DFT results

Formula; Symmetry; Theory; Weight fraction released as H2 in the first step [%]
Cs2MgH4; I4/mmm, #139; DFT-r2SCAN; 0.23
HfV2H4; I41/a, #88; DFT-r2SCAN; 0.18
NaLaMgH6; P3, #143; DFT-r2SCAN; 1.31
Sr6Mg7H26; C2/m, #12; DFT-r2SCAN; 0.28
Sr2PtH6; I4/mmm, #139; DFT-r2SCAN; 0.89
NaFeAlH6; F-43m; DFT-r2SCAN; 3.60
Li2MgH4; Cmmm, #65; DFT-r2SCAN; 4.78
LiPdH3; Pm-3m, #221; DFT-r2SCAN; 0.87